Within PET-OMat-S (machine-learned potential), a neutral I interstitial in Sc7NiI12 (R-3) (40-atom cell, from the pure elements) is found to have a formation energy of 0.63 eV.
The (11-20) surface plane of ordered Hf0.5Ti0.5Ni (R-3m) (6.2 Å film) was studied in PBEsol, where its work function equals 4.01 eV.
Neutral antisite Pb on the Se sublattice (site 1 of 3) in Pb5SSe3Te (Cm) (30-atom cell, from the pure elements) was studied in r2SCAN (remark: doubtful), where its formation energy equals 2.78 eV.
Within r2SCAN, the (101) surface of Ta5Mn4Rh (P4/mmm) (11.8 Å film) is found to have a mean distance to the nearest neighbour of 2.619 Å, a distance between the film's outermost nuclei of 11.82 Å and a shortest distance between two atoms of 2.495 Å.
Within HSE06, the (110) surface plane of PbCa3H2 (Cmcm) (6.9 Å film) (remark: doubtful: it includes the strain energy of another functional's geometry) is found to have a surface energy of 0.84 J/m2.
AlY3N (Pm-3m) was studied in r2SCAN, where its lattice constant a equals 4.768 Å, its density equals 4.712 g/cm³, its mean distance to the nearest neighbour equals 2.582 Å and its mean distance from Y to its 2 nearest neighbours equals 2.384 Å.
Mn on the Cu site in L12-ordered CuAu3 (25% Mn) was studied in LDA, where its density of states within about 0.4 eV of the Fermi level equals 0.374 states/eV per atom, its spin polarisation near the Fermi level equals -26.87 %, its net spin moment of the cell equals 4.551 μB and its largest spin moment on one atom equals 3.905 μB.
Pt3Rh2La (Cmmm) was studied in PBEsol, where its volume equals 17.7 Å³/atom.
The (10-11) surface of NaMnCl3 (R-3) (21.6 Å film) was studied in r2SCAN, where its largest spin moment on one atom equals 4.573 μB.
Au on the Pb site in ZrPbO3 (Imma) (1 in 8) was studied in LC-ωPBE, where its theoretical gap between filled and empty levels equals 4.744 eV, its net spin moment of the cell equals 1 μB and its largest spin moment on one atom equals 0.493 μB.
The (010) surface plane of CsBr3 (Pnma) (16.4 Å film) was studied in PBEsol, where its ionization energy equals 5.97 eV.
Within r2SCAN+SOC, MnZrSrBaO6 (F-43m) (remark: not the ground state) is found to have a largest spin moment on one atom of 2.760 μB and a largest orbital moment on one atom, in size of 0.018 μB.
Within HSE06, the (100) surface plane of NiPdPtFe (I-4m2) (3.8 Å film) (remark: doubtful: it includes the strain energy of another functional's geometry) is found to have a surface energy of 1.78 J/m2.
Within PBEsol, the (001) surface of Mg2YPd (Cmcm) (8.2 Å film) is found to have a surface energy of 1.04 J/m2.
Within r2SCAN+SOC, a neutral Ca interstitial in Pt3CaB (P-31m) (30-atom cell, from the pure elements) (remark: doubtful: it includes the strain energy of another functional's geometry) is found to have a formation energy of 4.14 eV.
The (010) surface plane of ZnMg2O3 (Ama2) (4.0 Å film) was studied in PBEsol, where its ionization energy equals 5.65 eV.
CrScMgS4 (Imma) was studied in B3LYP, where its theoretical widest gap near the Fermi level equals 2.724 eV, its theoretical gap between filled and empty levels equals 2.724 eV and its largest spin moment on one atom equals 2.937 μB.
Within PBEsol, a neutral W vacancy (site 3 of 3) in NbW3Mo2C3 (P3m1) (36-atom cell, from the pure elements) is found to have a formation energy of 2.65 eV.
Within HSE06, the (100) surface plane of AuAsTe (C2/m) (17.7 Å film) is found to have a work function of 4.75 eV.
Within HSE06, AlNaK2P2 (Ibam) is found to have a theoretical widest gap near the Fermi level of 2.360 eV and a theoretical gap between filled and empty levels of 2.360 eV.
Au on the Ag site in AgPtMo5Nb (Pmm2) (1 in 4) was studied in r2SCAN+SOC, where its density of states within about 0.4 eV of the Fermi level equals 0.947 states/eV per atom.
A (11-20)-oriented film of Al2CoTi (about 8 Å thick (on the ordered crystal's own axes), with Cu for the outermost Al) was studied in r2SCAN (remark: doubtful: the run may have ended in a false, metastable or unconverged electronic or spin state), where its net magnetic moment equals 0.52 μB/atom.
Within BLYP, the (100) surface of La6Ag5Al (Cmmm) (7.9 Å film) (remark: doubtful: it includes the strain energy of another functional's geometry) is found to have a surface energy of 0.65 J/m2.
Within LDA, a (001)-oriented film of Mo4Ta3 (about 11 Å thick ({100} on the underlying cubic axes), with Nb for the outermost Mo) is found to have a density of states within about 0.2 eV of the Fermi level of 1.145 states/eV per atom.
VPbAsO6 (P312) was studied in r2SCAN+rVV10 (remark: doubtful), where its mean electron effective mass equals 1.40 m_e.
Cu3Zn5Au3 (Cm) was studied in optPBE-vdW (remark: doubtful: it includes the strain energy of another functional's geometry), where its formation energy equals -0.12 eV/atom.
As on the S site (site 2 of 2) in ordered SrS0.8Se0.2 (C2/m) (1 in 12) was studied in M05 (remark: doubtful), where its theoretical widest gap near the Fermi level equals 2.034 eV.
VHfO4 (C2/m) was studied in MACE-MPA-0 (machine-learned potential), where its volume equals 13.4 Å³/atom.
Within HSE06, the (101) surface plane of scheelite-type VYO4 (4.6 Å film) is found to have a theoretical smallest direct gap of 5.302 eV. In experiments on bulk VYO4 (I41/amd), the band gap is 3.5 eV.
Au substituting for Ni (site 2 of 2) in CoNi3Al4 (Pmmm) (1 in 12) was studied in r2SCAN (remark: doubtful: the cells may be in different spin or electronic states, so their differences needn't come from the stated change), where its lattice constant a equals 2.893 Å and its change in volume per atom equals 2.985 %.
Ir2La7Te2 (Imm2) was studied in vdW-DF-C09, where its density of states within about 0.4 eV of the Fermi level equals 1.031 states/eV per atom.
Within MACE-MPA-0 (machine-learned potential), ZrHfN2O (I4mm) is found to have an elastic constant C44 of 17.16 GPa, a Poisson's ratio (Hill average) of 0.390, a longitudinal speed of sound in a polycrystal of 5.371 km/s, a transverse speed of sound in a polycrystal of 2.284 km/s and an elastic Debye temperature of 294.2 K.